DFT results

| formula | case | theory | shortest nonbonded distance from adsorbate H to surface Ru [Å] |
|---|---|---|---|
| W(NtBu)2(NMe2)2 adsorbed on Ru(0001), with a full layer of H in fcc hollows | non-dissociative adsorption, θ = 0.63 nm⁻² | r2SCAN+rVV10 | 2.92 |